Computed values

DFT-r2SCAN run on Pa8Ni6In in R-3 finished: bulk elastic modulus = 112 GPa
DFT-r2SCAN run on MgAl2GeO6 in R3 finished: bulk elastic modulus = 227 GPa
DFT-r2SCAN run on CaNb2O4 in Pmc2_1 finished: bulk elastic modulus = 160 GPa
DFT-r2SCAN run on LuThN2 in I4_1/amd finished: bulk elastic modulus = 182 GPa
DFT-r2SCAN run on Nb2CoRhB2 in P2_1/m finished: bulk elastic modulus = 278 GPa
DFT-r2SCAN run on ScZrTi2As2 in I4mm finished: bulk elastic modulus = 130 GPa
r2SCAN+rVV10 run on NaOH in I4_1md finished: bulk elastic modulus = 47 GPa
DFT-r2SCAN run on YNiAlB in Cmcm finished: bulk elastic modulus = 134 GPa
DFT-r2SCAN run on RuPdPt7Pb in I4/mmm finished: bulk elastic modulus = 226 GPa
DFT-r2SCAN run on Pt3Ge in I4/mcm finished: bulk elastic modulus = 222 GPa
r2SCAN+rVV10 run on KNb3Te6 in P-62m finished: bulk elastic modulus = 25 GPa
DFT-r2SCAN run on CoAuGa3 in P4/nmm finished: bulk elastic modulus = 115 GPa